PET-OMat-S (machine-learned potential) run on W2MoReSe8 [Pmm2], Cl(Se) defect (site 1 of 4), site fraction 1/16 (remark: doubtful: it includes the strain energy of another functional's geometry) finished: energy of substitution = 0.54 eV
PBE run on WHfO4 [Pmn21] finished: cell length a = 3.035 Å, unit cell dimension b = 9.820 Å, c = 4.910 Å, calculated density = 9.675 g/cc, mean nearest-neighbor separation = 2.021 Å, closest atom–atom distance = 1.961 Å